Simulation summary

PET-OMat-S (machine-learned potential) gives K2LiMnH6 (P-3m1) a heat of formation of -0.2 eV atom⁻¹.

r2SCAN+SOC gives Cs2Ca2H2Cl3F (#63) a heat of formation of -2.1 eV atom⁻¹.

PET-OMat-S (machine-learned potential) gives InSnSb (#107) a heat of formation of 0.1 eV atom⁻¹.

PET-OMAD-S+D3(BJ) (machine-learned potential) gives Al5GaP5As (#1) a heat of formation of -0.5 eV atom⁻¹.